DFT results

Formula & Functional & Remark & φ$_{Bn}$ [eV] & φ$_{Bp}$ [eV] \\
\hline
HfRu (100) contact on monoclinic Al$_{2}$O$_{3}$ (100) & r2SCAN+rVV10 with HSE06 band edges & this method failed a lab check: a barrier's change between two metals on one substrate & 1.30 & 5.34 \\
Pt$_{2}$Si (101) contact on CaMg$_{2}$Sb$_{2}$ (0001) & r2SCAN+rVV10 with HSE06 band edges & this method failed a lab check: a barrier's change between two metals on one substrate & 0.915 & 0.260 \\